Computed values

Q: What does optB88-vdW//rev-vdW-DF2 give for adsorbed CH₃C(C)NC on CoAl(110) (mixed Al/Co termination, I precoverage 2.2 nm⁻²) (surface cell area 0.91 nm²) (remark: the same calculation in rev-vdW-DF2 missed its lab check on clean surfaces)?
A: The formation energy relative to CH₄(g), NH₃(g) and H₂(g) is 4.53 eV.

Task: estimate the LDA result for a superlattice of alternating (001) layers of perovskite SrTiO₃ and CaTiO₃ (3/1 cation-layer sequence, fully relaxed, Pmc2₁ symmetry, pseudocubic axes ordered a ≤ b) (remark: not checked against measurements; omits the quantum motion that keeps real SrTiO3 non-polar).
Answer: site-averaged Ti polar displacement δ_a 0.034 Å, mean Ti polar displacement along the b axis 0.034 Å and average polar displacement of Ti along c 0.000 Å

Q: What does LAK on r2SCAN geometries give for an O atom (bonded to 3 Ga; 2.48 Å from the defect) at an O vacancy (charge +2; the missing O was bonded to 2 Ga and 1 Zn; nearest metals Ga at 2.3 Å, Zn at 2.3 Å, Ga at 2.4 Å, Ga at 3.1 Å and Ga at 3.4 Å) in amorphous gallium-zinc oxide (2:1 Ga:Zn) (remark: such values missed their lab check; a learned potential made the glass)?
A: The ¹⁷O C_Q is 5.11 MHz.

Q: What does RPBE on rescaled r2SCAN geometries give for an unsupported 0.73-nm-thick nanosheet with (100) faces, made of cubic intermetallic PtAl in P2₁3 (6 atomic layers, both surfaces ending in Al/Pt, truncated 0.92 Å above the next Al/Pt layer, ordered top-side O adsorbate layer, 4.2 × 10¹⁴ atoms/cm²) (remark: this method missed its lab check on elements' work functions)?
A: The work function Φ averaged over both faces is 4.77 eV.